Within r²SCAN, ScNiRh (Imma) is found to have a resistivity times mean free path along worst axis of 12.2 ×10⁻¹⁶ Ω m². Within r²SCAN, PtAuSn4 (No. 123) is found to have a resistivity times mean free path along worst axis of 15.3 ×10⁻¹⁶ Ω m².